Computed values

monoclinic (P21/c) ZrO2 with Y on 6.25% of the cation sites and compensating vacancies on 1.56% of the O sites (clamped to the polar phase's (001) plane at -3% biaxial strain, in its own lowest orientation, one quasi-random Zr30Y2O63 cell) was studied in r2SCAN+rVV10, where its Z*(Y), mean equals 3.94 e, its Z*(Zr), mean equals 5.27 e and its Z*(O), mean equals -2.64 e.